ZnCrTiS4 (space group Imma), at 600 K
functional: DFT (r2SCAN)
third- to second-order force ratio F_3/F_2 in percent at classical thermal displacements: 26
% of heat-carrying phonon scattering from 4ph processes: 13
Wigner coherence term as a percentage of total κ_L: 6